Simulation summary

NH2/NH-terminated amorphous Si3N4 (4.3 NH2/nm², 4.3 NH/nm²), reaction Mo(MeCp)(CO)2(NO) → Mo(MeCp)(CO)(NO)* + CO (Mo(MeCp)(CO)2(NO) = dicarbonyl(methylcyclopentadienyl)(nitrosyl)molybdenum), 1.16 nm² cell, gas at 10 Pa by transition-state theory on optB88-vdW//r²SCAN+rVV10 (remark: r2SCAN+rVV10 missed its lab check on sticking probabilities; its edge-sharing tetrahedra may be unusually reactive; one patch of a glass that a learned potential made; the slab has a lower form) -> Arrhenius activation energy Ea with the adsorbed state as initial state, T = 250 °C 1.25 eV, log10 k_fwd (k_fwd in s⁻¹, adsorbed reactant) at 250 °C 0.5, log10(k_−1/s⁻¹) for the reverse step at 250 °C 7.3, log10 of the fraction of impinging molecules that react at 250 °C -9.0
hexagonal Laves phase Os2Lu by r²SCAN + Boltzmann transport (remark: this method missed its lab check; the mean free path is too short for Boltzmann transport to be reliable) -> a-axis electron mean free path at 295 K, ρλ/ρph 1.35 nm, phonon-limited electron mean free path at 295 K along the c axis, calculated as ρλ divided by the phonon-limited resistivity 1.32 nm, a-axis electron mean free path at 295 K (current-weighted average) 1.67 nm, c-axis electron mean free path at 295 K (current-weighted average) 1.53 nm
•Si≡Si3 defect near the HfSiO4/Si(001) interface, 0.6 Å into the Si from interface 1, the upper (001) face of Si against HfSiO4, total charge 0, reaction: Si-H → bare Si + H in a nearby bond by HSE06 + transition-state theory with a kT/h prefactor (remark: one path at one site in one model; this method missed its lab check) -> log10 of the ZPE-corrected forward rate constant in s⁻¹ at 125 °C -18.3, log10 of the ZPE-corrected forward rate constant in s⁻¹ at 400 °C -5.3, common logarithm of the zero-point-corrected back-reaction rate in s⁻¹ at 125 °C 1.2, common logarithm of the zero-point-corrected back-reaction rate in s⁻¹ at 400 °C 6.2
melt-quenched amorphous InGaZnO4 (quench rate 3 K/ps), O atom (bonded to 2 Ga and 2 Zn; to 2 Ga and 1 Zn without the defect; 2.20 Å from the defect) at an O vacancy (charge 0; the missing O was bonded to 2 Ga and 1 Zn; nearest metals Zn at 1.4 Å, Ga at 1.6 Å, Ga at 2.6 Å, Ga at 3.2 Å and Zn at 3.5 Å) by LAK on r²SCAN geometries (remark: such values missed their lab check; a learned potential made the glass; the sign means little, as η is near 1) -> C_Q(¹⁷O) 2.05 MHz
cubic AlCo in No. 221, freestanding 0.71-nm-thick (100)-oriented thin film, 5 atomic layers, both faces Al-terminated, 300 K, current along [011] by RPBE on rescaled PBEsol geometries (remark: not checked against measurements) -> ballistic conductance per unit width 7.30 G₀/nm, ballistic conductance normalised to cross-sectional area 0.787 ×10¹⁵ S/m², ballistic conductance per area normalized to the bulk value 1.88, conductivity relative to bulk at the same constant relaxation time 2.01, majority-spin ballistic conductance fraction G_maj/(G_maj + G_min) 84 %
atomic H adsorbed on Rh(111) precovered with 23.5 B per nm², 1.57 nm² cell by rev-vdW-DF2 (remark: this method missed its lab check on clean surfaces; the layer has a lower arrangement that the search missed; the search may have missed a lower arrangement of the layer) -> formation energy relative to H2(g) -0.67 eV
the gas-phase dissociation Te(CF3)Cl → TeCl + CF3 by CCSD(T)//ωB97X-D3(BJ) (remark: not checked against measurements) -> bond dissociation energy at 0 K 2.07 eV
monoclinic Ga2O3, point defect C_O, charge +4, at a 4-fold site of Ga and a 3-fold site of O, C1 symmetry, atom: the defect's C, with 3 O as neighbours by r²SCAN (remark: further local modes may be missing) -> largest principal self-force constant with all other atoms frozen 70.9 eV/Å², second-largest eigenvalue of the single-atom Hessian (all other atoms frozen) 68.0 eV/Å², lowest eigenvalue of the single-atom Hessian (all other atoms frozen) 20.8 eV/Å²
cubic InCu4Y in No. 216, r2SCAN structure by LAK + Boltzmann transport with a constant mean free path (remark: the same calculation in r2SCAN missed its lab check; its Fermi surface is small, so slight doping could change this greatly) -> effective carrier density derived from the magnitude of the averaged Hall coefficient at 295 K 0.0892 ×10²² cm⁻³, Hall mobility at 295 K divided by the mean free path in nm 1.93 cm2/V·s
monoclinic HfO2 in P21/c, La on Hf's site next to a vacancy of O, charge +2, spin 1/2, on the O site with 3 Hf at a mean 2.08 Å, about C1 symmetry by DD-PBE0 on HSE06 geometries -> net spin magnetization summed over all Hf sites -0.04 electrons, net spin magnetization summed over all La sites 0.00 electrons, net spin magnetization summed over all O sites 1.04 electrons
dehydrated amorphous SiO2 with strained, exposed Si sites and 1.4 free OH/nm², surface O atom (bonded to H and Si, and to Hf of the adsorbate; 0.3 Å below the adsorbate-free surface's top heavy atom) beside intact adsorbed HfCl4, coverage 0.69 per nm² by r²SCAN ΔSCF on r²SCAN+rVV10 geometries (remark: its lab check passed, but had no case like this; one small patch, and a learned potential made the glass; the surface is metastable, as it has a lower form; at best metastable, as a reacted form is lower) -> O 1s XPS peak position on a binding-energy scale zeroed at the adsorbate-free surface's vacuum level and calibrated with one measured line 539.70 eV, O 1s CLS relative to the substrate component 1.54 eV, O 1s CLS in the initial-state approximation, relative to the substrate peak 1.36 eV, final-state contribution to the O 1s core-level shift relative to the substrate peak 0.18 eV
SiO2 on (001)-oriented Si0.75Ge0.25 strained to match the silicon lattice, Si atom (bonded to 3 O at 1.61 to 1.64 Å and 1 Si at 2.41 Å; 1.2 Å from the defect's centre; 3.3 Å into the amorphous SiO2 from the interface) at an O vacancy (charge 0; 2.7 Å into the amorphous SiO2 from the interface) in a stack by HSE06 ΔSCF (remark: atoms' shifts narrowly missed their lab check; one small model of the interface; the alloy is an ordered stand-in; the frozen core made Si's shifts 12% too large in test molecules) -> Si 2p BE shift vs. the same atom without the defect -0.72 eV